{"formula": "AsB5InSb5", "sg": "P3m1", "xc": "OFR2", "formation energy [eV/atom]": 0.26}
{"formula": "Ag6Si", "sg": "R-3m", "xc": "DFT (LDA)", "formation energy [eV/atom]": 0.09}
{"formula": "LiNbRuGe", "sg": "F-43m", "xc": "RPA@r2SCAN", "remark": "doubtful: it includes the strain energy of another functional's geometry", "formation energy [eV/atom]": -0.46}
{"formula": "C6Cs2LiN6Ru", "sg": "Fm-3m", "xc": "MACE-MPA-0 (machine-learned potential)", "formation energy [eV/atom]": -0.28}
{"formula": "Mo5Zr3", "sg": "Im-3m", "xc": "r2SCAN+rVV10", "formation energy [eV/atom]": 0.09}
{"formula": "Mn2CrTiS6", "sg": "R3", "xc": "DFT-PBEsol", "remark": "not the ground state", "formation energy [eV/atom]": -0.85}
{"formula": "Au4Ni3", "sg": "Cm", "xc": "optB88-vdW", "remark": "doubtful: it includes the strain energy of another functional's geometry", "formation energy [eV/atom]": 0.20}
{"formula": "Ge3O8Sn5", "sg": "P4mm", "case": "P4mm order with 17% unlike pairs", "xc": "SCAN", "remark": "doubtful: it includes the strain energy of another functional's geometry", "formation energy [eV/atom]": -1.26}